First-principles data

- Zn2HgBiI3 (Pm): DFT-PBEsol electron band mass 0.08 m₀
- AlAgZr (#107): hybrid DFT (HSE06) electronic DOS in a window of about ±0.2 eV centered on the Fermi energy 0.352 states/eV per atom, average Fermi velocity 5.786 10⁵ m/s
- Y2PTe (#194), (11-20) facet, 10.1 Å film: MS-B86bl electronic DOS in a window of about ±0.2 eV centered on the Fermi energy 0.306 states/eV per atom
- BiSn2Ag (#63): GAM calculated energy band gap 0.00 eV
- Al5Rh2 (#194), Co substituting for Rh (Co_Rh) (9-fold site), 1 in 8: DFT (r2SCAN) ΔE_sub 1.13 eV
- CuAg9 (#123), (110) facet, 6.1 Å film: DFT (LDA) electronic DOS in a window of about ±0.2 eV centered on the Fermi energy 0.287 states/eV per atom
- Ni5SiSe2 (I4/mmm), sheet, 1 layer: SevenNet-0 (machine-learned potential) (remark: doubtful: it includes the strain energy of another functional's geometry) ΔEf -0.38 eV atom⁻¹
- Ga2Rh2Ge (#164), neutral interstitial H (H_i), 30-atom cell, from the pure elements: hybrid DFT (HSE06) (remark: doubtful: it includes the strain energy of another functional's geometry) formation energy 0.24 eV